DFT results

Q: What does Boltzmann equation in PET-MAD, on a structure that the potential relaxed and DFT didn't give for TaVO$_{5}$ (space group No. 85) (temperature: 300)?
A: The Tr(κ$_{L}$)/3 at 300 K (BTE, ML interatomic potential) is 5.92 W m⁻¹ K⁻¹, the highest principal lattice thermal conductivity at 300 K from the Peierls–Boltzmann equation with a machine-learned force field is 6.23 W m⁻¹ K⁻¹, the smallest eigenvalue of κ$_{lat}$ (ML potential, phonon BTE, T = 300 K) is 5.29 W m⁻¹ K⁻¹, the max/min LTC anisotropy at 300 K (MLIP-BTE) is 1.18, the orientation-averaged phonon thermal conductivity at 300 K excluding phonon-isotope scattering (BTE with MLIP force constants) is 5.92 W m⁻¹ K⁻¹ and the mean ratio of phonon linewidth to phonon frequency at 300 K from the Boltzmann equation with MLIP force constants is 2.33 %.